formula  space group  system  theory  remark  result
SnP  Cm  -  rVV10  -  DOS within ~0.4 eV of E_F 0.120 states/eV per atom
SrOs2O6  P-31m  -  PBEsol  -  bulk elastic modulus 100 GPa
NiLi5  P-62m  lattice fixed to that of Li5Pd  HSE06  -  lowest zone-centre optic mode frequency (negative when imaginary) 101.6 cm-1
V2GaInO8  C2/m  -  AM05  -  hole effective mass (harmonic mean over directions) 1.899 mₑ
Hg2MgSSe2  Cmc21  -  HSE06  -  computed min. direct gap 1.290 eV
AlGa2As3  I-4m2  under an applied pressure of 1 GPa  PET-OMat-S+D3(BJ) (machine-learned potential)  -  direction-averaged lattice contribution to the thermal conductivity at 300 K 30.20 W m⁻¹ K⁻¹; in-plane (⊥ c) lattice thermal conductivity at 300 K 32.64 W m⁻¹ K⁻¹; c-axis lattice thermal conductivity at 300 K 25.31 W m⁻¹ K⁻¹; average κ_L at 300 K (isotopically pure) 30.64 W m⁻¹ K⁻¹
Te2As2S  R-3m  under an applied pressure of 2 GPa  rev-vdW-DF2  -  cell volume per atom 24.4 Å³ per atom
Cu2MgB2  I4/mmm  -  MACE-MPA-0 (machine-learned potential)  -  C44 57.94 GPa; ν (Hill average) 0.273; polycrystalline P-wave velocity 5.682 km s⁻¹; S-wave velocity of the polycrystalline material 3.175 km s⁻¹; Debye temperature from elastic wave velocities 479.1 K
K2LiIrCl6  I4/m  -  SG4  -  computed band gap 1.65 eV
Ti4C  Pm-3m  -  PBEsol  -  DOS within ~0.4 eV of E_F 1.389 states/eV per atom; maximum zone-centre phonon frequency ω_max of the modelled cell 628.9 cm-1
CoTa2  I4/mcm  -  BEEF-vdW  without LO-TO splitting  highest Γ-point phonon frequency 323 cm-1
AlGaPAs  R3m  lattice fixed to that of InAlPAs  N12-SX  -  computed band gap 1.58 eV
GaIr3Y2  R-3m  -  r²SCAN  -  DOS within ~0.4 eV of E_F 0.586 states/eV per atom
SnTi2LaC  P4/mmm  -  LDA  -  DOS within ~0.2 eV of E_F 1.095 states/eV per atom; degree of spin polarisation around E_F 1.40 %; maximum local spin moment 0.382 μB
In3ScO6  Pmn21  -  r²SCAN+D3(BJ)-ATM  -  effective mass of electrons 0.24 mₑ
PRhF6  R-3  -  HSE06  -  computed band gap 3.43 eV